First-principles data

We ran r2SCAN+U+rVV10 on KVWCl₆ (P1) and found that its magnetic moment is 0.00 μ_B/atom.

We ran r2SCAN meta-GGA on RhO(OH) (Pmn2₁) and found that its D_calc is 6.85 g/cm^3 and its crystal binding energy relative to isolated atoms is 4.38 eV/atom.